First-principles data

* SrSc2Se4 (Pnma), (1 0 0) surface, outermost layer Sr, subsurface Se: r2SCAN+rVV10 displacement of surface strontium atoms away from the middle of the slab -0.44 Å
* Ba2Si3O8 (P21/c), N incorporated on the O sublattice, 4e position (0.5, 0.65, 0.71), grown under conditions most conducive to this defect: r2SCAN with HSE06 band edges midgap formation energy 1.67 eV